Computed values

According to PBEsol, trigonal SrMgCu₂Si₂ in #164 has a room-temperature resistivity of 16 μΩ-cm.
At the r²SCAN level, tetragonal Zr₆IrPd in #139 (with the lattice vectors of Ti₆IrPd) shows a room-temperature resistivity of 28 μΩ-cm.
At the PBEsol level, orthorhombic Ca₂GeAl in #63 shows a room-temperature resistivity of 33 μΩ-cm.
According to PBEsol, YScB4 in Pmma (2 + 2 superlattice) has a room-temperature resistivity of 12 μΩ-cm.